First-principles data

compound & space group & system & method & remark & result \\
\hline
cristobalite-like GeSe2 & I-42d & vanadium (V, which isn't a vacancy) on Ge's site & HSE06 & - & nearest-neighbour distance d$_{NN}$ of V (neighbour: Se), charge +1 2.27 Å; V displacement from the ideal lattice site, charge state +1 0.02 Å; nearest-neighbour distance d$_{NN}$ of V (neighbour: Se), charge 0 2.32 Å; V displacement from the ideal lattice site, charge state 0 0.01 Å; nearest-neighbour distance d$_{NN}$ of V (neighbour: Se), charge -1 2.41 Å; V displacement from the ideal lattice site, charge state -1 0.01 Å \\
vanadium on Hf's site in free-standing monolayer 1T-HfSe2 & - & - & HSE06 & a carrier spreads over the cell; such sites, shapes and spins missed their lab check & d$_{min}$(V–Se) in charge state 0 2.62 Å; V Bader charge, charge state 0 1.47 e \\